Calculated properties

bare Mo(110), tetrakis(dimethylamido)molybdenum adsorbed on a full inhibitor layer of acetylacetone (enol) (bound by Hacac → C5H7O2* + ½ H2; 3.3 per nm²), less one molecule per cell,, 1.54 nm² cell | transition-state theory on optB88-vdW//r²SCAN+rVV10 (remark: not checked against measurements; with estimated vibrations) | Arrhenius desorption activation energy of the intact molecule at 250 °C: 1.01 eV | decadic logarithm of the molecular desorption rate constant in s⁻¹ at 150 °C: 6.5 | decadic logarithm of the molecular desorption rate constant in s⁻¹ at 250 °C: 8.9 | decadic logarithm of the molecular desorption rate constant in s⁻¹ at 350 °C: 10.4
amorphous SiO2 with 4.1 OH per nm², tricarbonyl(trimethylenemethane)ruthenium adsorbed on a full inhibitor layer of CF3COOH (bound by CF3COOH + OH* → C2O2F3* + H2O; 3.4 per nm²), 1.45 nm² cell, gas at 10 Pa | transition-state theory on r²SCAN+rVV10 (remark: not checked against measurements; one patch of a glass that a learned potential made; the slab has a lower form; with estimated vibrations) | base-10 logarithm of the equilibrium fractional coverage of the intact adsorbate at 250 °C, without reactions: -8.3
loss of OH⁺ from gaseous B(OH)₃⁺ to leave neutral B(OH)₂ | ωB97M-V//ωB97X-D3(BJ) (remark: not checked against measurements) | D(0 K): 7.73 eV
interstitial O at the (112)[1-10] symmetric tilt grain boundary in θ-CuAl2, 1.21 solute atoms per nm² | LAK + Landauer transport (remark: the same calculation in r2SCAN missed its lab check on pure metals' clean boundaries; may include another fault beside the boundary; a lower structure may exist; may not be converged) | impurity-induced excess boundary resistance (resistance × area): 0.138 fΩ m² | area-normalized resistance: 0.750 fΩ m² | mean electron reflectivity: 42.2 % | areal Landauer conductance: 0.5630 ×10¹⁵ S/m²
gas-phase reaction Hf(CH3O)3Cp + SiH3NHSiH3 → Hf(N(SiH3)2)(CH3O)3 + CpH, second reactant: a molecular model of an imide bridge; surface modeled: silicon nitride | ωB97X-D3(BJ) | 298 K reaction entropy at 1 bar: 3.6 J/(mol K) | change in zero-point energy on reaction: -3.1 kJ mol⁻¹
reactant complex of the gas-phase ligand exchange Ru(EtCp)2 + AlCl3 → Ru(EtCp)Cl + Al(EtCp)Cl2, singlet state | ωB97M-V//ωB97X-D3(BJ) (remark: not checked against measurements) | 298 K enthalpy referenced to the isolated reactants: -73.9 kJ mol⁻¹
gaseous HCOCl, name: formyl chloride | ωB97X-D3(BJ) | harmonic vibrational frequency of mode 1 of 6 (ascending order): 474 cm⁻¹ | harmonic vibrational frequency of mode 2 of 6 (ascending order): 768 cm⁻¹ | harmonic vibrational frequency of mode 3 of 6 (ascending order): 972 cm⁻¹ | harmonic vibrational frequency of mode 4 of 6 (ascending order): 1348 cm⁻¹ | harmonic vibrational frequency of mode 5 of 6 (ascending order): 1873 cm⁻¹ | harmonic vibrational frequency of mode 6 of 6 (ascending order): 3086 cm⁻¹
bare Cu(111), ordered monolayer of the thiol C6HF5S (R-SH → RS* + ½ H2, R = pentafluorophenyl) | BEEF-vdW on rev-vdW-DF2 geometries (remark: this kind of calculation missed its lab check; without the metal adatoms that real thiolates bind) | most favourable monolayer density in terms of energy per molecule (of 2.6, 3.04 and 3.64): 3.04 molecules/nm²